[GGA-PBEsol] rutile CrO2 (P42/mnm) (remark: not the ground state): calculated band gap = 0.00 eV
[r2SCAN meta-GGA] tetragonal Fe2B (I4/mcm), at 16 GPa: calculated band gap = 0.00 eV; vs lab value: Fe2B (I4/mcm) at ambient pressure: band gap 0 eV (a metal, no gap)
[TASK] MgPbSeS (I41md): calculated band gap = 2.24 eV
[DFT-LDA] cadmium diarsenide (CdAs2) (Pna21): calculated band gap = 0.86 eV; vs lab value: CdAs2 (I4122): band gap 1.0 eV (approximate value, crystalline)